Computed values

clean Si(100)-p(2×2) surface with asymmetric dimers, Hf atom (bonded to 4 N, and to 2 Si of the surface) of intact adsorbed Hf(NEtMe)4, at a coverage of 0.42/nm²; r2SCAN ΔSCF on r2SCAN+rVV10 geometries (remark: not checked against measurements; less sure for a transition metal in a compound); initial-state contribution to the Hf 4f7/2 core-level shift relative to Hf bonded to 4 N in gaseous Hf(NEtMe)4 2.80 eV